Calculated properties

wet-etch step in which HF in water breaks the Si-O bond of the SiO2 cluster model SiF3-OSi(OH)3, 4 further explicit waters, etchant at 1 mol/L, associative path by ωB97M-V/SMD//B3LYP-D4 (remark: this method missed its lab check) → electronic energy of the entrance-channel complex relative to the separated-reactant asymptote -50.5 kJ/mol, electronic energy of the first transition state (Si–F bond formation with hydrogen transfer) with respect to the isolated reactants -46.3 kJ/mol, electronic energy ΔE of the first intermediate (an adduct) with the separated reactants as zero -88.9 kJ/mol, electronic energy of TS2 (Si–O bond formation) relative to separated reactants -64.6 kJ/mol, INT2 (adduct) electronic energy relative to infinitely separated reactants -88.9 kJ/mol, electronic energy of the third saddle point (H transfer) relative to the separated-reactant limit -81.0 kJ/mol
Si-Ge bond-breaking step in wet etching of SiGe (modeled by the SiH2(GeH3)-GeH3 cluster) by liquid water, 6 further explicit waters, in pure water, associative path by ωB97M-V/SMD//B3LYP-D4 (remark: this method missed its lab check) → electronic energy of the entrance-channel complex relative to the separated-reactant asymptote -27.3 kJ/mol, electronic energy of the first transition structure (Si–O formation accompanied by 2 H transfers) measured from the reactants at infinite separation 54.4 kJ/mol, electronic energy ΔE of the first intermediate (an adduct) with the separated reactants as zero 46.0 kJ/mol, electronic energy of TS2 (Si-Ge bond cleavage) relative to the separated reactants 50.5 kJ/mol, electronic energy of the second intermediate (bond cleaved, new group on the central atom) relative to the separated reactants 48.0 kJ/mol, ΔEel for separated reactants → TS3 (2 H transferred) 58.3 kJ/mol
aqueous etch step in which the Si-O bond of the Ti-silicate cluster SiF3-OTi(OH)3 is acid-hydrolyzed with H3O⁺, 3 further explicit waters, etchant at 1 mol/L, associative path by ωB97M-V/SMD//B3LYP-D4 (remark: this method missed its lab check; includes the metal's uptake of water; the metal may hold too few waters; forms with a further bridge, which can be much lower, were left out) → electronic energy of the entrance-channel complex relative to the separated-reactant asymptote -92.3 kJ/mol, ΔE_elec of TS1 (Si-O formation) vs. separated reactants -74.7 kJ/mol, electronic energy ΔE of the first intermediate (an adduct) with the separated reactants as zero -80.1 kJ/mol, electronic energy of the hydrogen-transfer transition state (TS2) referenced to the infinitely separated reactants -67.0 kJ/mol, INT2 (adduct) electronic energy relative to infinitely separated reactants -90.4 kJ/mol, electronic energy change from the separated reactants to transition state 3 (Si-O bond dissociation) -48.1 kJ/mol
Ti–O bond cleavage in Ti(OH)3-OTi(OH)3 (a cluster model of TiO2) by HF together with H3O⁺ in aqueous solution, 3 further explicit waters, etchant at 1 mol/L, its parts already together, a path on which the metal first binds the new group by ωB97M-V/SMD//B3LYP-D4 (remark: this method missed its lab check; includes the metal's uptake of water; the metal may hold too few waters; forms with a further bridge, which can be much lower, were left out) → electronic energy of the entrance-channel complex relative to the separated-reactant asymptote -135.7 kJ/mol, ΔEel of the intermediate vs. separated reactants (scissile bond intact, new non-aqua ligand on the metal) -177.2 kJ/mol